Calculated properties

According to DFT-r2SCAN, elemental tantalum in Im-3m, No. 229 (under a constant hydrostatic tension of 2 GPa, in tension along [111], other stresses relaxed, stress and strain counted from the hydrostatic state) has a distance between the Ta-Ta neighbours that the load stretches most (at 0% tensile strain) of 2.870 Å, a distance between the Ta-Ta neighbours that the load stretches most (at 1% tensile strain) of 2.899 Å, a distance between the Ta-Ta neighbours that the load stretches most (at 2.5% tensile strain) of 2.942 Å, a distance between the Ta-Ta neighbours that the load stretches most (at 5% tensile strain) of 3.014 Å, a distance between the Ta-Ta neighbours that the load stretches most (at 7.5% tensile strain) of 3.085 Å and a distance between the Ta-Ta neighbours that the load stretches most (at 8.8% tensile strain) of 3.121 Å.